Calculated properties

Calculations on Cr2O3H3Cl3 [Cm, No. 8] with r2SCAN+U yield a volume per atom of 14.1 Å³ per atom.
Calculations on Eu3Dy2Si3 [Cmm2] with r²SCAN yield a volume per atom of 26.4 Å³ per atom.
Calculations on Ru2MgSe5 [Cmc2_1, No. 36] with r2SCAN+rVV10 yield a volume per atom of 18.9 Å³ per atom.
Calculations on CuGe2Sb2 [R3] with r2SCAN+rVV10 yield a volume per atom of 25.6 Å³ per atom.
Calculations on CoCuBi2O6 [P1, No. 1] with r2SCAN+U+rVV10 yield a volume per atom of 11.8 Å³ per atom.
With r²SCAN, we obtain for ScNi4Si3 [Cm] a volume per atom of 12.5 Å³ per atom.
With r²SCAN, we obtain for Cu3YO3 [Im-3, No. 204] a volume per atom of 13.2 Å³ per atom.
With r²SCAN, we obtain for K3SrF5 [P21/m] a volume per atom of 18.4 Å³ per atom.